Computed values

Sr$_3$CuPtO$_6$ (C2/c, #15) was studied in r2SCAN and HSE06, where its static dielectric constant equals 11.2.